{"formula": "Mg6SnO8", "sg": "Fm-3m", "xc": "PBEsol+D3(BJ)", "calculated minimum direct band gap [eV]": 3.902}
{"formula": "C48H26N20", "sg": "P-1", "case": "1.5 GPa", "xc": "optB88-vdW", "remark": "doubtful: the gap is so narrow that the bands may be crossed or inverted", "calculated minimum direct band gap [eV]": 0.139}
{"formula": "CaGa4O7", "sg": "C2/c", "case": "+0.5% axial strain in the [010] direction", "xc": "EV93", "calculated minimum direct band gap [eV]": 3.163}
{"formula": "NbVRu3Pb2", "sg": "R3m", "xc": "mBEEF", "calculated minimum direct band gap [eV]": 0.669}